Simulation summary

Cr3Pd7 intermetallic (C2/m, #12), (0 1 0) facet, 7.7 Å thick film | r2SCAN+rVV10 (remark: not the ground state) | total magnetic moment per atom: 1.1 Bohr magnetons per atom
Cr3Al4 intermetallic (I4/mmm, #139), (1 0 0) facet, 4.5 Å thick film | DFT (PBEsol) (remark: doubtful) | total magnetic moment per atom: 0.9 Bohr magnetons per atom
Cs2Fe2I5Br (Cm, #8) | DFT (PBEsol) | total magnetic moment per atom: 0.8 Bohr magnetons per atom
calcium manganese chloride (CaMnCl6) (C2, #5), nanosheet, thickness of 2 layers | DFT (LDA) | total magnetic moment per atom: 0.4 Bohr magnetons per atom
RuNi2Cu (R3m), (11-20) surface, 7.7 Å film | hybrid DFT (HSE06) (remark: doubtful) | total magnetic moment per atom: 0.8 Bohr magnetons per atom
Fe2Al intermetallic (I4_1/amd, #141), (0 0 1) facet, 16.7 Å thick film | DFT (r2SCAN) | total magnetic moment per atom: 1.7 Bohr magnetons per atom
titanium chromium aluminum nitride (Ti4CrAlN2) (P-6m2, #187) | DFT (PBEsol) | total magnetic moment per atom: 0.3 Bohr magnetons per atom
MnCoPtAl intermetallic (F-43m, #216) | LDA (VWN) | total magnetic moment per atom: 1.2 Bohr magnetons per atom
CrIrCo2 intermetallic (Cmcm, #63), (1 1 0) facet, 8.8 Å thick film | DFT (r2SCAN) (remark: doubtful) | total magnetic moment per atom: 1.0 Bohr magnetons per atom
barium scandium titanium oxide (Ba2ScTiO6) (Fm-3m, #225) | DFT (PBEsol) (remark: doubtful: two programs disagree under PBEsol) | total magnetic moment per atom: 0.1 Bohr magnetons per atom
CoNi4 intermetallic (I4/m, #87), (1 1 0) facet, 7.8 Å thick film | DFT (PBEsol) | total magnetic moment per atom: 0.9 Bohr magnetons per atom
FePt4Pd, (101) film, about 11 Å thick, with Co for the outermost Pt | DFT (r2SCAN) | total magnetic moment per atom: 1.1 Bohr magnetons per atom
Co2Ge (P4/nmm) | DFT (r2SCAN) | total magnetic moment per atom: 0.8 Bohr magnetons per atom
Fr2MoOCl5 (1 0 0) (I4mm, #107), 3.6 Å thick film | r2SCAN+D3(BJ)-ATM | total magnetic moment per atom: 0.1 Bohr magnetons per atom
TiPt2Al4 intermetallic (R-3m, #166), (10-11) facet, 10.9 Å thick film | hybrid DFT (HSE06) | total magnetic moment per atom: 0.2 Bohr magnetons per atom
Mn4Co5Pd (P4/mmm) | DFT (PBEsol) | total magnetic moment per atom: 1.7 Bohr magnetons per atom